Calculated properties

At the rVV10 level, a sheet of orthorhombic SiAs2 (space group Pbam) (2 layers) shows an IP of 5.11 eV. At the r²SCAN+D3(BJ)-ATM level, Au_{Ti} in anti-CdI2-type Ti2O (Au doping level: 5.56%) shows a N(E) within ~0.4 eV of EF of 0.447 states/eV per atom. According to PBEsol, Ge_{Si} (next to 6 Sc and 3 Zr) in ScZrSi (space group #157) (1 out of 18) has a N(E) within ~0.4 eV of EF of 1.074 states/eV per atom. According to HSE06, Pb2Sn4Se5Te (space group #156) has a calculated largest Eg near the Fermi energy of 0.449 eV and a calculated occupied-unoccupied gap of 0.449 eV. At the LDA level, Co substituting for Cu in CuInSiTe4 (space group I-4) (1 in 5) (remark: doubtful: it includes the strain energy of another functional's geometry) shows a substitution energy E_sub of 1.75 eV. At the PBEsol level, Na_{Mg} in lithium niobate-type MgTiO3 (1 out of 8) shows a total spin moment ms of the cell of 0.994 μB and a max. atomic spin moment ms of 0.102 μB. According to BEEF-vdW, Pt2NiIn4 (space group #166) (remark: doubtful: it includes the strain energy of another functional's geometry) has a formation enthalpy of -0.26 eV per atom. According to HSE06, S_{N} in MgGa2GeN4 (space group #121) (S doping level: 25%) (remark: doubtful: the cells may differ in a second way, such as a distortion that only some of them made, so their differences needn't come from the stated change) has a calculated largest Eg near the Fermi energy of 1.517 eV. At the r²SCAN+SOC level, Sr substituting for Rb in Rb2AcOsO6 (space group Fm-3m) (1 in 8) shows a N(E) within ~0.4 eV of EF of 0.452 states/eV per atom. According to v2-sregTM, a 2D sheet of SbAt3 (space group #148) (3-layer stack) has a calculated bandgap energy of 1.60 eV. According to LDA, Vac_{Zn}^0 (site 2 of 2) in Cd3Zn4Se7 (space group #146) (42-site supercell, all Δμ = 0 relative to the elemental phases) (remark: doubtful: it includes the strain energy of another functional's geometry) has an E_form of 3.32 eV. According to r²SCAN, Pb substituting for P (3-fold site) in MgP2 (space group Cmce) (1 in 48) has a total spin moment ms of the cell of 1 μB and a max. atomic spin moment ms of 0.153 μB. At the PBEsol level, a (110) slab of NiFe (space group #141) (9.9 Å thick film) shows a surface energy γ of 2.70 J/m^2. At the r²SCAN+D3(BJ)-ATM level, Ta5Te2 (space group I4/mmm) shows a N(E) within ~0.2 eV of EF of 0.612 states/eV per atom. At the PBEsol level, a (11-20) slab of WMoCrC3 (space group #156) (8.5 Å thick film) shows a surface energy γ of 3.77 J/m^2. According to PBEsol, Bi_{Hf} (site 3 of 5) in Hf5ZrV2N8 (space group #99) (Bi doping level: 10%) (remark: doubtful) has a N(E) within ~0.4 eV of EF of 0.429 states/eV per atom, a degree of spin polarisation around EF of 0.68 %, a total spin moment ms of the cell of 0.195 μB and a max. atomic spin moment ms of 1.008 μB. At the rev-vdW-DF2 level, a 2D sheet of 1T-HfSe2 (space group #164) (1 layer thick) shows a harmonic mean of the directional hole effective masses of 0.174 m_0. At the r²SCAN+SOC level, a (11-20) slab of BaPtZn (space group #187) (4.4 Å thick film) shows a surface energy γ of 0.65 J/m^2. At the PBEsol level, a neutral Ag-on-Ni antisite in Ni3AgIn2 (space group P-6m2) (36-atom cell, from the pure elements) shows an E_form of 0.46 eV. According to HSE06, a (10-10) slab of Ti3Nb3Ge2Si (space group #189) (17.7 Å thick film) (remark: doubtful: it includes the strain energy of another functional's geometry) has a surface energy γ of 2.37 J/m^2. According to r²SCAN+SOC, Cu substituting for Sn in D019 Ti3Sn (space group P63/mmc) (1 in 6) has a N(E) within ~0.4 eV of EF of 1.065 states/eV per atom. According to PBEsol, a (010) slab of HfGeN2O (space group #9) (6.2 Å thick film) (remark: doubtful: the cells may differ in a second way, such as a distortion that only some of them made, so their differences needn't come from the stated change) has an IP of 5.63 eV. According to r²SCANh, H_{i}^0 in K2ThSnSe4 (space group #10) (calculated in a cell of 32 atoms) (remark: doubtful) has a total spin moment ms of the cell of 0.995 μB. At the r²SCAN level, ScTi7As8 (space group #8) shows a ρ of 5.743 g/cm³, an average nearest-neighbor distance of 2.570 Å, a cell parameter a of 25.17 Å, a lattice parameter b of 3.663 Å, a unit-cell parameter c of 6.346 Å and a cell angle beta (conventional cell) of 104.6 degrees. At the r²SCAN level, a (11-20) slab of CdZn3Se2Te2 (space group #156) (10.5 Å thick film) shows a calculated bandgap energy of 1.84 eV. According to HSE06, RuCo3NiAg3 (space group #1) (remark: doubtful: it includes the strain energy of another functional's geometry) has an E_mix (ref. RuCo4Ag3 and RuNi4Ag3, both Cm) of -11.64 meV/atom. According to SevenNet-0 (machine-learned potential), Zr4SnPN2 (space group #187) has a V/N of 16.5 Å³/atom. At the r²SCAN level, Vac_{Ga}^0 (site 1 of 3) in Ga5Al2As7 (space group #44) (calculated in a cell of 28 atoms) shows a max. atomic spin moment ms of 0.206 μB. According to PBEsol, Ba2Sr2PbGeS8 (space group #6) (remark: doubtful: the cell and its end members may not have kept one structure) has an E_mix (ref. BaSrGeS4 and BaSrPbS4, both P21/m) of 9.088 meV/atom. According to r²SCAN+rVV10, N_{S} in SrTlSCl (space group #160) (1 out of 7) has a cell parameter a of 4.216 Å, a unit-cell parameter c of 23.06 Å, an average nearest-neighbor distance at the 6-coordinate dopant site of 2.716 Å and a change in cell volume per atom of -2.295 %. At the HSEsol level, a (11-20) slab of MgCd2Se2Te (space group #156) (8.7 Å thick film) shows a calculated bandgap energy of 2.39 eV. At the PBEsol level, LaNi2Ga5 (space group Immm) shows a V/N of 16.5 Å³/atom.